Q: What does DFT (r2SCAN) give for Sm4N2S3 (C2/m) (at 300 K)?
A: The lattice thermal conductivity is 7.1 W/(m K), the lattice thermal conductivity without isotope scattering is 7.3 W/(m K), the lattice thermal conductivity at a crystallite size of 100 nm is 4.3 W/(m K), the lattice thermal diffusivity αL is 4.4 mm²/s, the CV/V is 1.60 MJ/(m³ K) and the anharmonic phonon linewidth as a percentage of phonon frequency (weighted by heat capacity) is 1.0.

Q: What does r2SCAN+rVV10 give for Sr6P3N (R-3) (at 600 K)?
A: The median heat-carrier MFP is 19 nm, the median speed of heat-carrying phonons is 2.0 km s⁻¹ and the median phonon lifetime (heat-carrying modes) is 8.3 ps.

Q: What does DFT (r2SCAN) give for YAgSeS (P2_1, no. 4)?
A: The single-crystal elastic constant C11 is 91.2 GPa, the single-crystal elastic constant C12 is 47.2 GPa, the single-crystal elastic constant C13 is 46.8 GPa, the single-crystal elastic constant C22 is 102 GPa, the single-crystal elastic constant C23 is 51.9 GPa and the single-crystal elastic constant C33 is 100 GPa.

Q: What does HSE06 + SOC give for beta-SnS (Cmcm, no. 63)?
A: The Seebeck tensor component Scc at room temperature without doping is 909 μV K⁻¹, the Seebeck tensor component Scc at 600 K without doping is 540 μV K⁻¹ and the Seebeck tensor component Scc at 900 K without doping is 409 μV K⁻¹.

Task: estimate the r2SCAN + SOC result for conduction-band electrons in YHfF7 (P2_1, no. 4).
Answer: Seebeck coefficient α for a doping density of 1e+18/cm³ at 600 K -720 μV K⁻¹, Seebeck coefficient α for a doping density of 1e+19/cm³ at 600 K -522 μV K⁻¹, Seebeck coefficient α for a doping density of 1e+20/cm³ at 600 K -325 μV K⁻¹ and Seebeck coefficient α for a doping density of 1e+21/cm³ at 600 K -138 μV K⁻¹

Q: What does r2SCAN+U and HSE06 give for BaCo2V2O8 (I4_1/acd, no. 142)?
A: The static dielectric constant ε0 is 13.

Q: What does r2SCAN+U give for orthorhombic NdFeO3?
A: The mean force-constant self-term for Nd is 203 N/m, the mean force-constant self-term for Fe is 250 N/m and the mean force-constant self-term for O is 168 N/m.

Task: estimate the HSE06 + SOC result for holes in Y2GeO4(CO3) (P-1) (remark: The holes are so heavy that they may hop rather than move in bands, which the calculation assumes).
Answer: Seebeck coefficient α for a doping density of 1e+18/cm³ at room temperature 753 μV K⁻¹, Seebeck coefficient α for a doping density of 1e+19/cm³ at room temperature 554 μV K⁻¹, Seebeck coefficient α for a doping density of 1e+20/cm³ at room temperature 356 μV K⁻¹ and Seebeck coefficient α for a doping density of 1e+21/cm³ at room temperature 158 μV K⁻¹

Task: estimate the r2SCAN + SOC result for electrons in CaTi(PO4)2 (C2/m).
Answer: Seebeck coefficient α for a doping density of 1e+18/cm³ at 900 K -799 μV K⁻¹, Seebeck coefficient α for a doping density of 1e+19/cm³ at 900 K -601 μV K⁻¹, Seebeck coefficient α for a doping density of 1e+20/cm³ at 900 K -402 μV K⁻¹ and Seebeck coefficient α for a doping density of 1e+21/cm³ at 900 K -200 μV K⁻¹

Task: estimate the PBEsol + SOC result for NiAs-type IrSn.
Answer: temperature coefficient of resistivity at room temperature 0.34 % per K, 77 K resistivity 2.7 μΩ·cm, resistivity of a 8 nm nanowire along the most favorable of the three axes at room temperature 21 μΩ·cm, current-weighted MFP at room temperature 9.5 nm, τ_Drude (300 K) 11 fs and κel at room temperature from the Wiedemann–Franz relation 57 W/(m K)

Q: What does r2SCAN + SOC give for holes in Ca2ZrO4 (Pbam)?
A: The Seebeck coefficient α for a doping density of 1e+18/cm³ at 900 K is 832 μV K⁻¹, the Seebeck coefficient α for a doping density of 1e+19/cm³ at 900 K is 634 μV K⁻¹, the Seebeck coefficient α for a doping density of 1e+20/cm³ at 900 K is 436 μV K⁻¹ and the Seebeck coefficient α for a doping density of 1e+21/cm³ at 900 K is 239 μV K⁻¹.

Q: What does r2SCAN + SOC give for conduction-band electrons in Ba8As5F (I-4, no. 82) (remark: The undoped crystal's own electrons and holes change the coefficient by 10 μV/K or more up to 10¹⁸ per cm³ at 900 K, and the second set's often at heavier doping and lower temperature too. Those values hang on the gap, and on giving electrons and holes the same relaxation time. r2SCAN usually makes a gap too narrow. HSE06 gives these bands a gap of 1.40 eV)?
A: The Seebeck coefficient α for a doping density of 1e+18/cm³ at room temperature is -419 μV K⁻¹, the Seebeck coefficient α for a doping density of 1e+19/cm³ at room temperature is -228 μV K⁻¹, the Seebeck coefficient α for a doping density of 1e+20/cm³ at room temperature is -81 μV K⁻¹ and the Seebeck coefficient α for a doping density of 1e+21/cm³ at room temperature is -35 μV K⁻¹.